First-principles data

MnCo₅Pt₄ in C2, transition: Curie / r²SCAN / magnetic energy difference E_disordered − E_ordered 185 meV per spin / ratio of spin-disordered to spin-ordered local moment magnitude 95 % / pressure difference Δp (magnetically disordered minus ordered) 2.5 GPa